DFT results

Compound & Space group & System & Functional & Remark & Maximum zone-center phonon frequency (no LO-TO splitting) [cm^-1] \\
\hline
HfAuCu4 & F-43m & biaxially strained by +2% in the (001) plane & HSE06 hybrid DFT & without LO-TO splitting & 312 \\
Ag2AlBS4 & I-4 & biaxially strained by -1.5% in the (001) plane & DFT (PBEsol) & without LO-TO splitting & 618 \\
BeHgS2 & Pmc2_1 & - & PET-OMAD-S (machine-learned potential) & without LO-TO splitting & 571 \\
Tl4Au4Se2TeS & Imm2 & - & HSE06 hybrid DFT & without LO-TO splitting & 324 \\